Calculated properties

At the r2SCAN level, tetragonal In2PdPt [P4/mmm, #123] shows an E_form of -0.52 eV/atom. According to r2SCAN, tetragonal NiPt5V2 [P4/mmm, #123] has an E_form of -0.49 eV/atom.